{"formula": "bare GaAs(110)", "case": "band of the Ga-N stretch of N bonded to two C and Ga (mixed with the motion of the slab's own bonds; skeletal bend at N bonded to two C and Ga; the lower in wavenumber of 2 such; one mode per cell) at the reacting site after the step SiMe3(NMe2) → SiMe3* + NMe2*, 1.4 nm² cell", "xc": "r²SCAN+rVV10", "remark": "the product may have lower forms", "⟨d⟩ of the stretching bonds [angstrom]": 1.873, "interatomic force constant along the bond axis, from the Cartesian Hessian [eV/Å²]": 14.1, "participation of the named motion in the band [%]": 35}
{"formula": "unmodified GaN (10-10) surface", "case": "ordered monolayer of the carboxylic acid C7H5F9O2 (R-COOH → RCOO* + H*, R = 1H,1H,2H,2H-perfluorohexyl, H* on a surface anion), 3.04 molecules per nm², 1 per cell", "xc": "rev-vdW-DF2", "remark": "not checked against measurements", "grafting energy per molecule from the vapour onto the ungrafted surface (favourable when negative) [eV]": -3.93, "reaction energy per unit area relative to the uncoated surface and gas-phase molecules (negative = favorable) [eV/nm²]": -11.9}